Calculated properties

Task: estimate the DFT-LDA result for Ni3Cl5Br in #8.
Answer: largest spin moment on one atom 1.353 μB

Task: estimate the PBEsol+U result for Mn substituting for Ru in RuGeS in Pmn21 (12.5% Mn).
Answer: net spin moment of the cell 3 μB and largest spin moment on one atom 3.575 μB

Task: estimate the GGA-PBEsol result for HfMn3Fe3Si4Ge2 in #1 (remark: not the ground state).
Answer: volume 12.5 Å³ per atom

Task: estimate the MACE-MPA-0 (machine-learned potential) result for Ni4CuAgTe8 in #216.
Answer: volume 23.7 Å³ per atom

Q: What does DFT-LDA give for Zr substituting for Hf in HfNbC2 in Pmmm (under +0.8% of biaxial strain in the (100) plane ({110} on the underlying cubic axes), 1 in 8)?
A: The density of states within about 0.4 eV of the Fermi level is 0.291 states/eV per atom.

Task: estimate the DFT-LDA result for Cd6SeSTe4 in #143.
Answer: electron effective mass 0.05 electron masses

Task: estimate the r²SCAN result for a (110)-oriented B33 ZrNi surface in #63 (9.3-Å-thick slab) (remark: doubtful: it includes the strain energy of another functional's geometry).
Answer: surface energy 2.10 J/m²

Q: What does GGA-PBE give for Nb2CN in #44?
A: The density of states within about 0.4 eV of the Fermi level is 0.502 states/eV per atom.